Computed values

NiSe2 in C2/m, +2.4% biaxial strain in the (001) plane by PBEsol+DMFT -> maximum dynamically screened moment of a d shell in the paramagnetic state 0.204 μB, maximum equal-time d-shell moment 1.092 μB, quasiparticle mass enhancement 1/Z 1.306
ZrWCoSi2 in I-4m2, +1.5% biaxial strain in the (001) plane by PBEsol+DMFT -> maximum dynamically screened moment of a d shell in the paramagnetic state 0.500 μB, maximum equal-time d-shell moment 1.484 μB, quasiparticle mass enhancement 1/Z 1.408